Simulation summary

| Formula | Space group | Functional | Average Bader volume per Ti atom [Å3] | Average Bader volume per Ta atom [Å3] | Average Bader volume per P atom [Å3] | Average Bader volume per O atom [Å3] |
|---|---|---|---|---|---|---|
| TiTaP$_{3}$O$_{12}$ | R3c | DFT-r2SCAN | 6.7 | 8.9 | 2.8 | 16.3 |